PBEsol ΔSCF on r2SCAN+rVV10 geometries run on AlN(10-10) with one NH2 on each surface Al atom and one H on each surface N atom, N atom (in C2H8AlN2; bonded to H, N and Al; accepting 2 H bonds from N, donating an H bond to N) of the adsorbed product of the step N-AlEt2* + N2H4 → N-AlEt(NHNH2)* + C2H6 (earlier: AlEt3 monomer binds at N-H and loses Et as C2H6), 1.08 nm⁻² coverage (remark: not checked against measurements; the product may have lower forms) finished: BE(N 1s) − BE(N 1s, N bonded to 2 H and N in N2H4 gas) = -3.69 eV
r2SCAN+rVV10 run on (-111)-oriented monoclinic HfO2 with a hydroxylated surface holding 2.3 terminal OH, 2.3 bridged OH and 2.3 H2O per square nanometre, surface O atom (bonded to Hf, and to C of the adsorbate; accepting an H bond from O; 0.2 Å above the adsorbate-free surface's top heavy atom) beside reacted hexafluorobutadiene (split into F (on Hf) and C4F5 (on O)), 0.76 nm⁻² coverage (remark: other products may be lower) finished: length of the O–Hf bond = 2.17 angstrom, O–C bond length to the adsorbate = 1.27 angstrom, hydrogen-bond distance to the H of the donor O–H group = 2.00 angstrom
optB88-vdW on rev-vdW-DF2 geometries run on pristine (10-10) surface of wurtzite ZnO, ordered monolayer of the amine C4H11N (R-NH2 → RNH2*, R = butyl) (remark: not checked against measurements; a small difference, which magnifies errors) finished: ΔE per added molecule (2.98 → 3.98 molecules/nm², ΔE < 0 favorable) = -1.2 eV, ΔE per added molecule (3.98 → 4.47 molecules/nm², ΔE < 0 favorable) = -1.0 eV
r2SCAN with half a core hole run on non-crystalline In-Ga oxide of metal composition In:Ga = 1:5, O atom (neighbours Ga at 1.84 Å (which has 4 O), Ga at 1.87 Å (5 O), In at 2.39 Å (6 O)), pristine structure from quench run 2, 1 eV line broadening, absolute energy scale set by the measured peak of ZnO (remark: such values missed their lab check; a learned potential made the glass) finished: O K-edge absorption onset at a cross section of 0.25 Mb = 532.31 eV, absorption-weighted mean photon energy ⟨E⟩ at the O K edge from 528 to 548 eV = 538.75 eV, X-ray absorption peak energy Ep (O K edge, 1st of 2 peaks) = 534.4 eV, energy of the 2nd of 2 peaks in the O K-edge XANES = 537.8 eV
PBE0-D3(BJ)/SMD//B3LYP-D4 run on In–O bond-breaking step in the wet etching of In2O3 (modeled by the In(OH)2(H2O)-OIn(OH)2(H2O) cluster) by aqueous HO2⁻ with retention of the etchant's O–O bond, 1 M etchant, 3 more waters treated explicitly, bond from the metal to the incoming group forms first (remark: this method missed its lab check; the change with temperature is unreliable; the metal has fewer neighbors than in many solids, so may react far more easily than its film; the metal may hold too few waters; ωB97M-V's barriers on metals are below measured ones; forms with a further bridge, which can be much lower, were left out) finished: decadic logarithm of the Eyring–Polanyi rate per bond in s⁻¹ at 80 °C with etchant at 1 mol dm⁻³ = 7.8
RPBE//rev-vdW-DF2 run on surface reaction Rh(CH2CHCH2)(CO)* → Rh(CH2CHCH2)* + CO* on the (011) face of MnP-type RhSi (lattice axes ordered b < a < c) with Si termination and 15.2 preadsorbed Si per nm², surface cell area 1.58 nm² (remark: the surface itself rearranges) finished: reaction barrier measured from the adsorbed reactant = 0.37 eV, activation barrier for the back reaction starting from separately adsorbed products = 0.07 eV
r2SCAN with HSE06 band edges run on quartz-type germania, substitutional Li impurity at the Ge site (Li_Ge), under the most favourable growth conditions for the dopant, Δμ_Li = -3.34 eV and Δμ_Ge = -3.08 eV relative to the elemental phases (remark: an unsure finite-size correction; not checked against measurements) finished: E_f(q = -3, EF = E_VBM) = 17.34 eV
a collision-limit estimate on CCSD(T)//PBE0-D3(BJ) run on gas-phase reaction Mn(allyl)2 → Mn(allyl) + allyl (remark: not checked against measurements; a ground state's spin is unsure; a large T1 diagnostic; the program warned about an electronic state) finished: upper bound on log10(k∞/s⁻¹) at 300 °C = 0.4
RPBE on rescaled rev-vdW-DF2 geometries run on Sb_Mo defect 5.2 Å below the Mo(111) surface (remark: the same calculation in rev-vdW-DF2 missed its lab check on pure metals) finished: substitution energy of Sb for Mo (Sb referenced to gas-phase SbH3 minus 3/2 H2, Mo to solid Mo) = 0.18 eV
RPBE run on tetragonal silicon dioxide (P4_12_12, tetragonal), α-cristobalite type, uniaxial-stress tension in the [001] direction, remaining stresses relaxed finished: σ_true (tension, ε = 1%) = 0.49 GPa, σ_true (tension, ε = 2.5%) = 1.25 GPa
ωB97M-V/SMD//B3LYP-D4 run on the intermediate in the aqueous cleavage of the In-N bond of InCl2(H2O)-NHIn(OH)2(H2O) (a cluster model of InN) by HF2⁻, 3 further explicit waters, etchant at 1 mol/L, a path on which the metal first binds the new group; at this point: with the bond whole and a new group other than water on the metal finished: Wiberg bond order between the central In and the leaving N = 0.40, q_IAO(central In) = 1.32 e, intrinsic atomic orbital (IAO) charge of the departing nitrogen = -1.00 e, bond order (Wiberg) of the new In–F linkage = 0.34
optB88-vdW//rev-vdW-DF2 run on the reaction SiBr2CH3* → SiBrCH3* + Br* on W(110) (remark: the same calculation in rev-vdW-DF2 missed its lab check; further bonds break past the saddle; the top lies below the separated reactants or products) finished: reaction barrier measured from the adsorbed reactant = 0.02 eV
r2SCAN+rVV10//rev-vdW-DF2 run on reaction Rh(acac)(cod)* → Rh(CH3C(O)CHC(CH2)O)(cod)* + H* on Rh(211) precovered with 1.1 acac per nm², 1.78 nm² cell, acac: acetylacetonate, cod: 1,5-cyclooctadiene (remark: the same calculation in rev-vdW-DF2 missed its lab check on clean surfaces' barriers; the clean surface was searched harder than the layer; the slab's lower magnetic state isn't used) finished: change in transition-state energy from the clean surface, with both energies relative to the gas = 0.04 eV
DFT (r2SCAN) run on amorphous In-Ga-Zn oxide (In:Ga:Zn = 5:1:6), H atom (neighbours Zn at 1.60 Å (which has 3 O), Zn at 1.69 Å (4 O); nearest O at 2.27 and 2.57 Å) at an O vacancy with one H 2.4 Å away (charge 0; as H on metal; the missing O was bonded to 2 In and 2 Zn; the metals nearest to the vacant site are In at 1.8 Å, In at 2.0 Å, In at 2.5 Å, Zn at 2.5 Å and Zn at 2.8 Å) (remark: not checked against measurements; a learned potential made the glass; it may ionize in a larger cell; this form is never the stable one in HSE06) finished: ¹H isotropic hyperfine coupling constant = 72.5 MHz, principal value of A(¹H) with the smallest magnitude = 71.0 MHz, ¹H hyperfine interaction along the principal axis of second-strongest coupling = 71.1 MHz, ¹H A-tensor principal value (largest by absolute value) = 75.3 MHz
r2SCAN ΔSCF on r2SCAN+rVV10 geometries run on clean β-Ga2O3(010) surface, N atom (in C4H12N2Si; bonded to 2 C and Si, and to Ga of the surface) of reacted SiH(NMe2)3 (split into C4H12N2Si (on Ga and O), H (on Ga) and C2H6N (on Ga)), 0.73 nm⁻² coverage (remark: its lab check passed, but had no case like this; the surface is metastable, as it has a lower form; other products may be lower) finished: EB(N 1s) (adsorbate-free surface E_vac = 0, calibrated to one experimental line) = 405.60 eV
PBEsol on HSE06 geometries run on bixbyite yttria, substitutional Bi impurity at the Y site (Bi_Y), charge +1, spin 1/2, on the Y site with 6 O at a mean 2.28 Å, about S6 symmetry, nucleus: Y with 6 O at 2.24 to 2.33 Å, 4.03 Å from the atom with the most spin, mean of 6 alike (remark: this charge is never the stable one; the isotropic part lacks core polarization) finished: ⁸⁹Y Fermi contact coupling a_iso = -1.38 MHz, ⁸⁹Y dipolar hyperfine coupling constant T (A∥ = A_iso + 2T) = -0.36 MHz
RPBE run on germanium (Fd-3m, cubic), ordered alloy with Sb substituting for 1 of 16 Ge atoms, cell formula Ge15Sb, SG R3m, charge 0 finished: mean a-axis lattice parameter in terms of the host cell = 5.921 angstrom
r2SCAN ΔSCF on r2SCAN+rVV10 geometries run on uncovered (110) face of tantalum, surface Ta atom (bonded to 10 Ta, and to 2 C and O of the adsorbate; level with the adsorbate-free surface's top heavy atom) beside the adsorbed product of the step Mo(CO)6 → Mo(CO)5* + CO*, 0.81 nm⁻² coverage (remark: its lab check passed, but had no case like this; the product may have lower forms) finished: EB(Ta 4f7/2) (EF = 0, calibrated to one experimental line) = 22.15 eV, EB(Ta 4f7/2) − EB(substrate Ta 4f7/2) = 0.58 eV, initial-state Ta 4f7/2 chemical shift referenced to the substrate signal = 0.46 eV, final-state relaxation term in BE(Ta 4f7/2) − BE(substrate Ta 4f7/2) = 0.12 eV
HSE06 on r2SCAN geometries run on amorphous In-Ga-Zn-O (In:Ga:Zn = 1:4:1), O atom (bonded to 3 Ga; 3.31 Å from the defect) at an O vacancy (charge +2; the missing O was bonded to 2 Ga and 1 Zn; nearest metals Ga at 1.9 Å, Zn at 2.1 Å, Ga at 2.6 Å, Ga at 3.4 Å and Ga at 3.4 Å) (remark: such values missed their lab check; a learned potential made the glass; includes a lasting rearrangement of the glass) finished: ¹⁷O QCC (C_Q) = 4.72 MHz
r2SCAN on HSE06 geometries run on wurtzite gallium(III) nitride, Ge–vacancy defect pair (Ge_Ga–v_N), charge +1, spin 1/2, about C3v symmetry, nucleus: N with 4 Ga at 1.94 to 1.95 Å, 4.93 Å from the atom with the most spin, mean of 3 alike finished: ¹⁴N nuclear quadrupole coupling constant = 0.42 MHz, spin-up minus spin-down electron count in the atom's Voronoi cell = 0.042 electrons
r2SCAN+rVV10 with HSE06 band edges run on zinc-blende CdTe (F-43m), Ir on Cd's site (remark: spin-orbit coupling matters here, and is left out; less sure for a partly filled d or f shell; a charge may not be stable) finished: (2+/+) CTL above the VBM = 0.29 eV, (2+/+) CTL below the CBM = 1.29 eV, (+/0) CTL above the VBM = 0.36 eV, (+/0) CTL below the CBM = 1.22 eV
r2SCAN on HSE06 geometries run on alpha-aluminum oxide, Ge–Hf defect pair (Ge_Al–Hf_Al), charge -1, spin 1/2, about C3 symmetry, nucleus: Hf with 6 O at 2.00 to 2.17 Å, part of the defect, 2.7 Å from the atom with the most spin (remark: the isotropic part lacks core polarization) finished: isotropic hyperfine coupling constant of ¹⁷⁷Hf = 69.3 MHz, dipolar ¹⁷⁷Hf hyperfine coupling constant T (A∥ = a_iso + 2T) = 4.59 MHz
ωB97M-V//ωB97X-D3(BJ) run on the gas-phase addition RuOF4 + H2S → Ru(OH)(SH)F4 (remark: not checked against measurements; spin-contaminated) finished: reaction enthalpy ΔHr (298 K) = -40.3 kJ/mol, ΔGr at 1 bar and 100 °C = -1.5 kJ/mol, ΔGr at 1 bar and 200 °C = 8.9 kJ/mol, ΔGr at 1 bar and 300 °C = 19.1 kJ/mol, ΔGr at 1 bar and 400 °C = 29.0 kJ/mol
r2SCAN+rVV10 run on perovskite-type KTaO3 in which sodium replaces 2 of the potassium atoms in 8 formula units, quasi-random site occupation (one cell), zero-stress geometry (remark: not checked against measurements) finished: relative energy ΔE referenced to 0.75 perovskite KTaO3 and 0.25 perovskite NaTaO3 = 42.2 meV per formula unit